Computed values

At the r2SCAN level, Li_Ga (5-fold site) in orthorhombic Sr2MgGa3Al4 (space group No. 21) (1 in every 9 substituted) shows a substitution energy of 0.94 eV.
At the HSE03 level, the (010) surface plane of monoclinic GeSi5 (space group No. 11) (film thickness: 5.8 Å, termination: H) shows a calculated smallest direct gap of 1.984 eV.
According to HISS, the (110) surface of PtNi4 (space group I4/m) (4.0 Å film) has a density of states within about 0.2 eV of the Fermi level of 0.296 states/eV per atom, a spin polarisation near the Fermi level of -19.52 % and a largest spin moment on one atom of 1.012 μB.
At the HSE06 level, the (100) surface plane of tetragonal BeCu2Br4 (space group No. 121) (14.0 Å thick layer) shows a calculated band gap of 3.84 eV.
According to MACE-MPA-0 (machine-learned potential), monoclinic Ga4Al2AsSb5 (space group No. 5) has a formation energy of -0.19 eV per atom.
At the PBEsol level, neutral Co_Ga (site 2 of 3) in orthorhombic Y4CoGa3 (space group No. 25) (pure-element reservoirs, 32-atom supercell) shows a formation energy of 1.27 eV.
At the LDA level, the (110) surface plane of tetragonal WRu3Si2 (space group No. 123) (8.1 Å thick layer) (remark: doubtful) shows a density of states within about 0.2 eV of the Fermi level of 0.536 states/eV per atom.
At the HSE06 level, orthorhombic HfTiVSi2Ge (space group No. 59) shows a calculated band gap of 0.00 eV.